| crystal | space group | case | theory | theoretical VBM–CBM gap [eV] |
|---|---|---|---|---|
| Cu₂HOI | No. 62 | under 16 GPa pressure | PBE | 0.16 |